r2SCAN+rVV10 gives charge-compensated Y/Ce co-doped polar orthorhombic ZrO<sub>2</sub> (Pca2_1) with Y on 6.25% and Ce on 3.12% of cation sites and vacancies on 1.56% of O sites (stress-free, one quasi-random Zr29Y2CeO63 cell, single domain, axis 1 the long one and 3 along the polarization as counted from fluorite) (remark: not checked against measurements) a C<sub>11</sub> of 353 GPa, a C<sub>22</sub> of 372 GPa, a C<sub>33</sub> of 369 GPa, a C<sub>23</sub> of 125 GPa, a C<sub>13</sub> of 114 GPa and a C<sub>12</sub> of 142 GPa.
r²SCAN predicts that wurtzite-type GaN with calcium substituted on 4.17% and niobium on 2.08% of the cation sites (stress-free, one quasi-random Ga45Ca2NbN48 cell, single domain) (remark: not checked against measurements) has a C<sub>11</sub> of 331 GPa, a C<sub>12</sub> of 129 GPa, a C<sub>13</sub> of 100 GPa, a C<sub>33</sub> of 352 GPa and a C<sub>44</sub> of 88 GPa.
GGA-PBEsol predicts that hexagonal wurtzite AlN with a cation-site Be fraction of 2.08% and an anion-site O fraction of 2.08% (stress-free, one quasi-random Al47BeN47O cell, single domain) (remark: not checked against measurements) has a C<sub>11</sub> of 371 GPa, a C<sub>12</sub> of 133 GPa, a C<sub>13</sub> of 105 GPa, a C<sub>33</sub> of 351 GPa and a C<sub>44</sub> of 110 GPa.
r²SCAN gives wz-Zn<sub>0.67</sub>Mg<sub>0.33</sub>O with Y and compensating vacancies on 8.33% and 4.17% of the cation lattice sites, respectively (stress-free, one quasi-random Zn26Mg16Y4O48 cell, single domain) (remark: not checked against measurements) a C<sub>11</sub> of 184 GPa, a C<sub>12</sub> of 107 GPa, a C<sub>13</sub> of 98 GPa, a C<sub>33</sub> of 164 GPa and a C<sub>44</sub> of 41 GPa.